Sb2SiO5 in P21/c
functional: r2SCAN
magnetic moment per atom: 0.0 Bohr magnetons per atom

ScGeAsO6 in P312
functional: r²SCAN+rVV10
magnetic moment per atom: 0.0 Bohr magnetons per atom

magnesium gallium sulfide in I-42m, no. 121
functional: r²SCAN+rVV10
magnetic moment per atom: 0.0 Bohr magnetons per atom

HfO2 in Pca21
functional: HSE06
magnetic moment per atom: 0.0 Bohr magnetons per atom

BaIrO5 in P-1, no. 2
functional: r²SCAN+rVV10
magnetic moment per atom: 0.0 Bohr magnetons per atom

Ca3SnGe2(BO3)6 in P-1, no. 2
functional: r2SCAN
magnetic moment per atom: 0.0 Bohr magnetons per atom

ordered W0.5Mo0.5Te2 in P-6m2, no. 187
functional: r²SCAN+rVV10
magnetic moment per atom: 0.0 Bohr magnetons per atom

Y4CuTe4 in P-43m, no. 215
functional: r²SCAN+rVV10
magnetic moment per atom: 0.0 Bohr magnetons per atom

Pb2ThO4 in I4/mmm, no. 139
functional: r²SCAN+U
magnetic moment per atom: 0.0 Bohr magnetons per atom

WSi2O7 in P4bm, no. 100
functional: r2SCAN
magnetic moment per atom: 0.0 Bohr magnetons per atom

Ir3In3As4 in Im-3m, no. 229
functional: r²SCAN+rVV10
magnetic moment per atom: 0.0 Bohr magnetons per atom

Mn3Sc2O6 in C2/m
functional: HSE06
magnetic moment per atom: 0.5 Bohr magnetons per atom

KOsO3 in Cmmm, no. 65
functional: r2SCAN
magnetic moment per atom: 0.0 Bohr magnetons per atom

KCa2La2BiFe2TiO12 in P-1
functional: r2SCAN
remark: the magnetic order is undecided
magnetic moment per atom: 0.2 Bohr magnetons per atom

LiMgScNb6O11 in P3m1, no. 156
functional: r2SCAN
magnetic moment per atom: 0.0 Bohr magnetons per atom

CuZn2AlSe4 in I-42m, no. 121
functional: r²SCAN+rVV10
magnetic moment per atom: 0.0 Bohr magnetons per atom